Simulation summary

DFT (r2SCAN) gives B on Si's site with added H near the interface of pseudomorphic Si0.75Ge0.25 on Si(001) (7.5 Å deep in Si, measured from interface 1) (remark: one site in one model; not checked against measurements) a passivation energy referenced to molecular H2 (negative = exothermic, EF at mid-gap of Si0.75Ge0.25) of 0.75 eV.